First-principles data

## WCl5 adsorbed on bare Mo(110), coverage 0.89 per nm², intact
r2SCAN+rVV10 results
remark: at best metastable, as a reacted form is lower in r2SCAN+rVV10
shortest Cl-Mo bond length between adsorbate and surface: 2.42 Å
shortest W-Mo bond length between adsorbate and surface: 2.59 Å
largest adsorption-induced change in W-Cl bond length: 0.236 Å